Calculated properties

HSE06 predicts that a Si dangling bond (backed by two Si and one O) with P in place of the Si near the interface of Al2O3 on Si(001) (at a depth of 0.6 Å in Si, measured from interface 1 between its upper (001) face and Al2O3) (remark: one site in one model; shallow levels aren't counted; the defect moves or rebonds away from this site) has a stable charge with the Fermi level at the VBM of Si of 0.00 e and a stable charge with the Fermi level at the CBM of Si of -2 e.
r2SCAN predicts that interstitial oxygen near the Si4O5N2/Si(001) heterointerface (5.0 Å into the amorphous Si4O5N2 from interface 2, bonded to 1 N + 1 Si at charge 0, bonded to 2 Si at charge -2) (remark: one site in one model; shallow levels aren't counted; its depth differs with its charge) has a stable charge with the Fermi level at the VBM of Si of 0.00 e and a stable charge with the Fermi level at the CBM of Si of -2 e.
TASK predicts that interstitial hydrogen near the SiO2/Si(111) heterointerface (depth of 0.1 Å in amorphous SiO2 from interface 2, 2 Si neighbor(s) in charge state +1, 1 Si neighbor(s) in charge state -1) (remark: one site in one model; shallow levels aren't counted) has a stable charge with the Fermi level at the VBM of Si of 1 e and a stable charge with the Fermi level at the CBM of Si of -1 e.
TASK gives interstitial H near the interface of HfO2/SiO2 on Si(110) (2.7 Å into the amorphous SiO2 from interface 3, the second interface of SiO2 with HfO2, bonded to 1 O at charge +1, bonded to 2 Hf at charge -1) (remark: one site in one model; shallow levels aren't counted; its depth differs with its charge) a stable charge with the Fermi level at the VBM of Si of 1 e and a stable charge with the Fermi level at the CBM of Si of -1 e.
TASK gives a V_N–S complex near the Si(001)/Si3N4 interface (depth in Si = 0.1 Å, relative to interface 1) (remark: one site in one model; shallow levels aren't counted) a stable charge with the Fermi level at the VBM of Si of 1 e and a stable charge with the Fermi level at the CBM of Si of 0.00 e.
HSE06 gives a Si dangling bond (backed by three Si) near the interface of HfO2 on Si(001) (0.6 Å into the Si from interface 1, the upper (001) face of Si against HfO2) (remark: one site in one model; shallow levels aren't counted; a nearby site is lower; a lower state of another sort isn't counted) a stable charge with the Fermi level at the VBM of Si of 1 e and a stable charge with the Fermi level at the CBM of Si of -1 e.